Simulation summary

When N4 Si3 (P6_3/m, no. 176) (β-Si3N4 type, pure shear stress on the (10-10) plane in the [-12-10] direction) is calculated with HSE06 on r2SCAN geometries (remark: the same calculation in r2SCAN missed its lab check), the theoretical shear strength estimated at the r2SCAN peak-stress strain is 28.1 GPa. We ran HSE06 on r2SCAN geometries on As1 Ga1 (F-43m, no. 216) (pure shear stress on the (111) plane in the [11-2] direction) (remark: the same calculation in r2SCAN missed its lab check; a rough estimate, from a coarse k-mesh) and found that its theoretical shear strength estimated at the r2SCAN peak-stress strain is 7.05 GPa. We ran r²SCAN on ordered Ga-for-Si substitution (1 per 16 Si sites) in Si (Fd-3m, no. 227) (neutral Si15Ga supercell, space group F-43m, (111)[11-2] shear, all other stress components relaxed) (remark: not checked against measurements; earlier instabilities weren't tested) and found that its theoretical strength in shear τth (first local maximum of the Cauchy stress) is 8.47 GPa, its γ_eng at τ_peak is 31.5 % and its solute-induced relative change in the ideal shear strength (ISS) of the host is -10.4 %. We ran HSE06 on r2SCAN geometries on ordered Ga-for-Al substitution (1 per 8 Al sites) in Al1 N1 (P6_3mc, no. 186) (wurtzite-type, uncharged Al7GaN8 cell in space group P3m1, under pure shear stress along [-12-10] on (10-10), remaining stresses relaxed) (remark: not checked against measurements; earlier instabilities weren't tested) and found that its theoretical shear strength estimated at the r2SCAN peak-stress strain is 19.6 GPa. When LiTaO3 (R3c) (LiNbO3-type structure, in shear on (0001) along [2-1-10], other stresses relaxed) is calculated with HSE06 on r2SCAN geometries (remark: the same calculation in r2SCAN missed its lab check), the theoretical shear strength estimated at the r2SCAN peak-stress strain is 8.59 GPa. When CdTe (F-43m) (in shear on (111) along [1-10], other stresses relaxed) is calculated with HSE06 on r2SCAN geometries (remark: the same calculation in r2SCAN missed its lab check; a rough estimate, from a coarse k-mesh), the theoretical shear strength estimated at the r2SCAN peak-stress strain is 2.48 GPa. When LiNbO3 (R3c) (LiNbO3-type structure, in shear on (11-20) along [1-100], other stresses relaxed) is calculated with HSE06 on r2SCAN geometries (remark: the same calculation in r2SCAN missed its lab check), the theoretical shear strength estimated at the r2SCAN peak-stress strain is 8.22 GPa. When InP (F-43m) (in shear on (111) along [11-2], other stresses relaxed) is calculated with r²SCAN (remark: this method missed its lab check), the theoretical strength in shear τth (first local maximum of the Cauchy stress) is 4.73 GPa and the ratio of ideal shear strength to shear modulus is 0.176. When AuAl2 (Fm-3m) (fluorite-type structure, in shear on (001) along [100], other stresses relaxed) is calculated with r²SCAN (remark: this method missed its lab check; the structure may change to another form before the highest stress), the theoretical strength in shear τth (first local maximum of the Cauchy stress) is 5.15 GPa and the ratio of ideal shear strength to shear modulus is 0.094. When Au (Fm-3m) (in shear on (001) along [100], other stresses relaxed) is calculated with PBEsol (remark: the same calculation in r2SCAN missed its lab check; so low a stress is rough, and there may be a later peak), the theoretical strength in shear τth (first local maximum of the Cauchy stress) is 1.38 GPa. When C (Fd-3m) (in shear on (110) along [001], other stresses relaxed) is calculated with HSE06 on r2SCAN geometries (remark: the same calculation in r2SCAN missed its lab check), the theoretical shear strength estimated at the r2SCAN peak-stress strain is 101.6 GPa. We ran RPBE on Ga1 N1 (P6_3mc, no. 186) (wurtzite-type, pure shear stress on (0001) along [1-100] added to a fixed isotropic tension of 2 GPa, cell otherwise relaxed, stress and strain taken from the prestressed state) (remark: not checked against measurements) and found that its theoretical strength in shear τth (first local maximum of the Cauchy stress) is 18.8 GPa and its γ_eng at τ_peak is 33 %. We ran HSE06 on r2SCAN geometries on MgO (Fm-3m) (in shear on (001) along [100], other stresses relaxed) (remark: the same calculation in r2SCAN missed its lab check) and found that its theoretical shear strength estimated at the r2SCAN peak-stress strain is 28.9 GPa. When As1 B1 (F-43m, no. 216) (pure shear stress on the (111) plane in the [11-2] direction) is calculated with r²SCAN (remark: this method missed its lab check; another distortion may set in much earlier), the theoretical strength in shear τth (first local maximum of the Cauchy stress) is 21.1 GPa and the ratio of ideal shear strength to shear modulus is 0.172. We ran PBEsol on CoSi2 (Fm-3m) (fluorite-type structure, in shear on (001) along [110], other stresses relaxed) (remark: the same calculation in r2SCAN missed its lab check; in r2SCAN an instability sets in before the peak) and found that its theoretical strength in shear τth (first local maximum of the Cauchy stress) is 25.2 GPa. We ran PBEsol on Ce1 O2 (Fm-3m, no. 225) (fluorite phase, (001)[110] shear deformation with the remaining strain components free to relax) (remark: the same calculation in r2SCAN missed its lab check; in r2SCAN an instability sets in before the peak) and found that its theoretical strength in shear τth (first local maximum of the Cauchy stress) is 11.1 GPa.